Computed values

Q: What does r2SCAN give for an O atom (bonded to 2 In and 2 Zn; 3.75 Å from the defect) at interstitial H (charge +1; as a hydroxyl; nearest metals In at 2.8 Å, Zn at 2.9 Å, In at 3.0 Å, Zn at 3.0 Å and In at 3.1 Å) in amorphous InGaZnO₄ with a low mass density of 5.24 g cm⁻³ (remark: not checked against measurements; a learned potential made the glass; includes a lasting rearrangement of the glass; without the cell's charged background, about 0.2 eV higher per unit of positive charge; with the core hole its sign may differ)?
A: The O 1s BE shift (initial state only) vs. mean O BE of the defect-free film is -0.53 eV and the O 1s binding energy shift in the initial-state approximation, relative to the same atom without the defect is -0.33 eV.

Task: estimate the ωB97M-V//ωB97X-D3(BJ) result for the gas-phase dissociative ionization e⁻ + iPr-fmd → (CH3)2CHNCH + NiPr⁺ (rearranged) + 2 e⁻ (parent molecule: the neutral radical of the N,N'-diisopropylformamidinato ligand) (remark: not checked against measurements).
Answer: thermodynamic threshold energy at 0 K 10.04 eV

Q: What does HSE06 give for Zn on La's site in hexagonal La2O3 [P-3m1] (net spin 3 μB at charge +2 and 2 μB at charge +1) (remark: the same atoms are lower as another defect; the spin is unsure; such energies were too low in their lab check)?
A: The E_em for electron capture at q = +2 (vertical, if radiative) is 3.59 eV.

Q: What does transition-state theory on ωB97M-V//PBE0-D3(BJ) give for the gas-phase reaction Sn(tBu)(NMe2)3 + H2O → Sn(tBu)(NMe2)2(OH) + HNMe2 (remark: not checked against measurements; the reactants first form a complex; the barrier from the reactants' complex may be much higher)?
A: The log10 of the reaction frequency per molecule (s⁻¹) in 100 Pa of co-reactant at 200 °C is 2.0, the log10 of the reaction frequency per molecule (s⁻¹) in 100 Pa of co-reactant at 300 °C is 2.0 and the log10 of the reaction frequency per molecule (s⁻¹) in 100 Pa of co-reactant at 400 °C is 2.0.

Q: What does HSE06 ΔSCF on r²SCAN+rVV10 geometries give for an F atom (bonded to C, and to Hf of the surface) of intact adsorbed CF4 on bare monoclinic HfO2(-111) (coverage 0.76 per nm²) (remark: not checked against measurements)?
A: The F 1s XPS chemical shift referenced to the F atom bonded to C in the free CF₄ molecule is -0.54 eV.

Task: estimate the PBEsol + Landauer transport result for the bcc W Σ7(321)[1̄11] symmetric tilt GB with Co solute (dopant on W site, 1.06 dopant atoms/nm²) (remark: the same calculation in r2SCAN missed its lab check on pure metals' clean boundaries; what a magnetic solute adds depends strongly on the functional; the functionals differ on the solute's moment; may not be converged; its magnetic state is unsure).
Answer: AR_↑ 2.31 fΩ m² and specific resistance, ↓ spin channel only 2.31 fΩ m²

Q: What does r²SCAN + T-matrix and Boltzmann transport give for Zr substituting for Ga (ZrGa) in β-gallium oxide [C2/m] (octahedral Ga position, defect charge +1, N_defect = 1 x 10^20 cm^-3, carrier scattering of phonons omitted) (remark: this method missed its lab check on dopants that give free carriers)?
A: The average defect scattering rate of 1.5 THz phonons from mass contrast alone is 0.044 ns⁻¹, the average defect scattering rate of 2 THz phonons from mass contrast alone is 0.18 ns⁻¹, the average defect scattering rate of 3 THz phonons from mass contrast alone is 1.2 ns⁻¹, the average defect scattering rate of 4 THz phonons from mass contrast alone is 7.2 ns⁻¹ and the average defect scattering rate of 6 THz phonons from mass contrast alone is 5.4 ns⁻¹.

Q: What does LDA on r²SCAN+rVV10 geometries give for a P4mm PbZr₀.₅Ti₀.₅O₃(001) slab between two VO₂-terminated SrVO₃(001) electrodes held at the same potential (17 cation planes thick, ending in PbO, ordered alloy, cubic perovskite SrVO3 strained to fit the film, abrupt single-domain model) (remark: the same calculation in HSE06 missed its lab check; sensitive to spin; a band edge is near the Fermi level in r2SCAN+rVV10, so carriers may spill into the film)?
A: The electron barrier height for polarization directed away from the interface is 1.03 eV, the E_C − E_F at the interface that the polarisation points towards is -0.04 eV, the Φ_p (P pointing away from the interface) is 1.32 eV and the depth of the valence-band maximum below the electrode Fermi level (P toward the interface) is 2.39 eV.

Task: estimate the HSE06 on r²SCAN geometries result for Cu interstitial at the (111) intrinsic stacking fault in boron nitride [F4̄3m] (net charge +1 e) (remark: not checked against measurements).
Answer: minimum segregation energy over sites in the planar fault, for the side of the polar fault on which the defect has the lower energy, negative if bound to the fault -0.749 eV

Task: estimate the ωB97M-V//ωB97X-D3(BJ) result for gaseous VBr2⁺ (triplet, cation of: vanadium dibromide) (remark: the singlet is spin-contaminated, so the true gap is probably about twice this).
Answer: singlet–triplet splitting ΔE_ST (singlet minus triplet, no ZPE) 0.48 eV

Q: What does r²SCAN+rVV10 give for the reaction O-AlMe(OiPr)* → O-AlMe(OH)* + MeCH=CH2 (alkene elimination; following O-H* + AlMe2(OiPr) → O-AlMe(OiPr)* + CH4; the grafted Al is bonded to one O and one OH of the surface) on α-cristobalite SiO2(101) with 4.9 single silanols per nm² (1.63 nm² cell) (remark: not checked against measurements)?
A: The E_act is 1.99 eV and the barrier for the back reaction of the adsorbed products is 1.03 eV.

Task: estimate the PBEsol result for rutile TiO2 with 2 Al for Ti and 1 O vacancy in 8 formula units (lowest arrangement found, (001) film at 0% biaxial strain, space group Cm) (remark: not checked against measurements).
Answer: strain energy with respect to the stress-free structure 0.0 meV per formula unit and mean of the two in-plane principal stresses (tension taken as positive) 0.0 GPa